DFT results

| crystal | symmetry | system | theory | remark | result |
|---|---|---|---|---|---|
| NbPdS2 | P-6m2, No. 187 | - | PBEsol | - | Debye temperature derived from elastic moduli 365.6 K |
| Ti3Pt2Si | P4/mmm, No. 123 | at the lattice parameters of Ti3Pt2Ga | r²SCAN | without LO-TO splitting | highest phonon wavenumber at q = 0 (without LO–TO splitting) 337 cm⁻¹ |
| ordered Al0.5In0.5P0.25As0.25Sb0.5 | Fmm2, No. 42 | - | r²SCAN | - | hole eff. mass (directional harmonic avg.) 0.148 m_0; maximum zone-centre vibrational frequency of the computational cell 360.6 cm⁻¹; E_mix (ref. In4PAsSb2 and Al4PAsSb2, both I-42m) 10.77 meV per atom |
| Sc3Co2Ga | P4/mmm, No. 123 | uniaxially strained by -1.2% along [001] | HSE06 | - | lowest zone-center optical phonon frequency (negative if imaginary) 118.0 cm⁻¹ |
| SrVZnF6 | P312, No. 149 | - | WC | - | electron effective mass 0.68 m_0 |
| Sc3Mo | Immm, No. 71 | - | r2SCAN+SOC | - | D(E) averaged from about 0.2 eV below to about 0.2 eV above EF 1.059 states/eV per atom; average vF 2.289 10⁵ m/s |
| CdSnSeO6 | P312, No. 149 | - | LAK | doubtful | hole eff. mass (directional harmonic avg.) 1.525 m_0 |
| Be2Hg2STe3 | Pmm2 | - | r²SCAN | - | cell length a 4.107 angstrom; b-axis lattice constant 4.176 angstrom; c-axis length 12.22 angstrom; density 6.606 g/cm^3; avg. NN distance rNN 2.518 angstrom |
| Y4ZnAl3 | P4/mmm | - | PBEsol | - | elastic stiffness coefficient c33 94.53 GPa; elastic stiffness coefficient c44 68.96 GPa; Poisson's ratio νH in the Hill approximation 0.248; vL (polycrystal) 5.164 km s⁻¹; transverse acoustic velocity vT in polycrystalline form 2.987 km s⁻¹; Debye temperature derived from elastic moduli 349.8 K |
| NbCuCo4 | F-43m, No. 216 | - | PBEsol | - | bulk modulus 230 GPa |
| Zn3GaO4 | I-42m, No. 121 | - | PBEsol | - | enthalpy of formation -1.44 eV atom⁻¹ |
| Ti2NbAl3 | P-6m2, No. 187 | - | PBEsol | - | cell length a 2.873 angstrom; c-axis length 13.84 angstrom; density 4.524 g/cm^3; avg. NN distance rNN 2.832 angstrom |
| Lu2Mn3NiSn4 | C222 | - | r²SCAN | - | net magnetization 1.19 μ_B/atom |
| Sc2CdGa | Fm-3m, No. 225 | - | MS2 | - | D(E) averaged from about 0.2 eV below to about 0.2 eV above EF 0.732 states/eV per atom; average vF 3.086 10⁵ m/s |
| YScAl2N4 | R3m | - | r²SCAN | - | electron effective mass 0.35 m_0 |
| ScAl2BN4 | Pm | - | RPA@r2SCAN | - | enthalpy of formation -1.21 eV atom⁻¹ |